First-principles data

Formula; Space group; Functional; Result
rhombohedral Ga2Zn2O5; R3m, #160; HSE06 hybrid DFT; "electronic permittivity 3.73; refractive index 1.93; birefringence 0.013; reflectance below the gap 0.101; electronic polarisability 11.1 Å³ per formula unit"
CaB4O7; Pmn21; r2SCAN meta-GGA; "electronic permittivity 3.02; ionic permittivity 8.27; refractive index 1.74; birefringence 0.006; reflectance below the gap 0.073; electronic polarisability 9.32 Å³ per formula unit"
delafossite ScAgO2; -; r2SCAN meta-GGA; "electronic permittivity 5.38; ionic permittivity 6.85; refractive index 2.32; birefringence 0.092; reflectance below the gap 0.158; electronic polarisability 7.81 Å³ per formula unit"
BaLa3Ni2O8; Amm2; HSE06 hybrid DFT; "electronic permittivity 6.15; refractive index 2.48; birefringence 0.404; reflectance below the gap 0.181; electronic polarisability 28.8 Å³ per formula unit"
monoclinic V4SrO8; C2/m, #12; HSE06 hybrid DFT; "electronic permittivity 4.36; refractive index 2.09; birefringence 0.689; reflectance below the gap 0.124; electronic polarisability 22.3 Å³ per formula unit"
orthorhombic AuPtAgO4; Imma, #74; HSE06 hybrid DFT; "electronic permittivity 7.62; refractive index 2.76; birefringence 0.296; reflectance below the gap 0.219; electronic polarisability 15.7 Å³ per formula unit"
RbSbB2O6; Cc; r2SCAN meta-GGA; "electronic permittivity 2.89; ionic permittivity 3.92; refractive index 1.70; birefringence 0.090; reflectance below the gap 0.067; electronic polarisability 11.8 Å³ per formula unit"
Ag2NiVS4; P-42m; HSE06 hybrid DFT; "electronic permittivity 5.82; refractive index 2.41; birefringence 0.506; reflectance below the gap 0.171; electronic polarisability 27.9 Å³ per formula unit"